First-principles data

[r2SCAN+rVV10] Cl6 Cs2 Cu2 Hg1 in C2/m, #12: mean Bader charge on cesium atoms = 0.88 e, mean Bader charge on copper atoms = 0.61 e, mean Bader charge on mercury atoms = 0.89 e, mean Bader charge on chlorine atoms = -0.65 e